DFT results

Q: What does PBEsol+D3(BJ) give for a neutral Cd antisite on the Zn site in ordered Zn₀.₇₅Cd₀.₂₅Cl₂ [#166] (24-atom cell, from the pure elements) (remark: doubtful: it includes the strain energy of another functional's geometry)?
A: The E_form is 0.05 eV.

Task: estimate the rev-vdW-DF2 result for a neutral S vacancy (site 3 of 4) in GeSb₂S₄ [#160] (28-atom cell, from the pure elements).
Answer: E_form 1.75 eV

Q: What does PBE+D3 give for a neutral Se vacancy in ordered GaTe₀.₅Se₀.₅ [#186] (32-atom cell, from the pure elements) (remark: doubtful: it includes the strain energy of another functional's geometry)?
A: The E_form is 3.08 eV.

Q: What does r2SCAN give for a neutral Ti vacancy (site 1 of 4) in ordered Hf₀.₃₇₅Zr₀.₁₂₅Ti₀.₅Si [#6] (32-atom cell, from the pure elements) (remark: doubtful: it includes the strain energy of another functional's geometry)?
A: The E_form is 3.44 eV.

Q: What does SevenNet-0 (machine-learned potential) give for a neutral B vacancy (next to 3 As and 1 Sb) in B₂AsSb [#160] (28-atom cell, from the pure elements)?
A: The E_form is 0.33 eV.

Task: estimate the PBEsol result for a neutral Ti vacancy (site 2 of 3) in Ti₃PtSi₄ [#6] (32-atom cell, from the pure elements).
Answer: E_form 1.90 eV

Q: What does LDA give for a neutral F vacancy in InF₃ [#167] (32-atom cell, In-rich) (remark: doubtful: it includes the strain energy of another functional's geometry)?
A: The E_form is 1.36 eV.

Q: What does PBEsol give for a neutral Te antisite on the Mo site in Mo₃TlTe₃ [#176] (28-atom cell, from the pure elements)?
A: The E_form is 1.95 eV.

Q: What does PBE give for a neutral Pt antisite on the Ga site in PtHg₂GaPb₂ [#166] (24-atom cell, from the pure elements)?
A: The E_form is -0.10 eV.

Task: estimate the rev-vdW-DF2 result for a neutral Te vacancy (next to 3 Ge and 3 Sb) in GeBiSbTe4 [R3m] (28-atom cell, from the pure elements).
Answer: E_form 1.74 eV

Task: estimate the PBE+D3(BJ) result for a neutral Se vacancy (site 1 of 3) in ordered SnS₀.₅Se₁.₅ [#156] (24-atom cell, from the pure elements).
Answer: E_form 1.34 eV

Task: estimate the PET-OMAD-S (machine-learned potential) result for a neutral Rh-on-Si antisite (5-fold site) in LaRhSi3 [I4mm] (25-atom cell, from the pure elements) (remark: doubtful: a label or description may not fit the structure that was computed).
Answer: E_form -0.18 eV

Task: estimate the SevenNet-0 (machine-learned potential) result for a neutral H interstitial defect in Sr₃Ir₂O₇ [#68] (48-atom cell, from the pure elements).
Answer: E_form -0.06 eV

Q: What does rSCAN give for a neutral Li interstitial in SnSi2Ge3 [P3m1] (24-atom cell, from the pure elements) (remark: doubtful: it includes the strain energy of another functional's geometry)?
A: The E_form is 0.25 eV.

Q: What does PBE give for a neutral Zn vacancy in ordered Mg₀.₂₅Zn₀.₇₅O [#221] (32-atom cell, from the pure elements)?
A: The E_form is 3.61 eV.

Q: What does LDA give for a neutral Mo vacancy in 2H-MoS₂ (24-atom cell, S-rich) (remark: doubtful: it includes the strain energy of another functional's geometry)?
A: The E_form is 3.84 eV.

Task: estimate the MACE-MPA-0 (machine-learned potential) result for a neutral H interstitial defect in ordered ScIn₀.₅Al₀.₅O₃ [#146] (40-atom cell, from the pure elements).
Answer: E_form 0.20 eV

Q: What does r2SCAN give for a neutral Ge antisite on the Mg site in antifluorite Mg₂Ge [#225] (24-atom cell, Ge-rich)?
A: The E_form is 1.14 eV.

Q: What does r2SCAN give for a neutral Sn vacancy (site 2 of 4) in Sn₂SiGe₃ [#156] (36-atom cell, from the pure elements) (remark: doubtful: it includes the strain energy of another functional's geometry)?
A: The E_form is 1.55 eV.

Q: What does LDA give for a neutral In vacancy in In₂MnFeO₆ [#187] (30-atom cell, from the pure elements) (remark: doubtful: it includes the strain energy of another functional's geometry)?
A: The E_form is 4.66 eV.

Task: estimate the LDA result for a neutral Ti vacancy in TiSi₂O₆ [#21] (36-atom cell, from the pure elements).
Answer: E_form 17.57 eV

Q: What does r2SCAN give for the neutral In self-interstitial in In₅GaP₆ [#156] (36-atom cell, from the pure elements) (remark: doubtful: it includes the strain energy of another functional's geometry)?
A: The E_form is 3.32 eV.

Q: What does r2SCAN give for a neutral In vacancy in InGa3N4 [P3m1] (32-atom cell, from the pure elements) (remark: doubtful: it includes the strain energy of another functional's geometry)?
A: The E_form is 5.61 eV.

Q: What does PBE give for a neutral O vacancy (4-fold site) in monoclinic LiYO₂ (32-atom cell, from the pure elements)?
A: The E_form is 6.46 eV.